DFT results

Q: What does r2SCAN give for Mg5AlZn2 [Amm2] (remark: doubtful: the cell and its end members may not have kept one structure)?
A: The formation energy referenced to the Amm2 phases of Mg5Al3 and Mg5Zn3 is 7.367 meV/atom.